The Al_i defect in γ-InSe [R3m] was studied in r2SCAN+rVV10 with HSE06 band edges (remark: a lower state may be missing; a further charge may be stable; the guest may have taken a host atom's site), where its max. stable charge state q equals 1 e. Within DD-RSH-CAM, the Na_i defect in cubic Sc2O3 (remark: a lower state may be missing; the carriers may be the host's own; a further charge may be stable; this method missed its lab check) is found to have a max. stable charge state q of 1 e and a q_min (lowest stable charge state) of 0.00 e.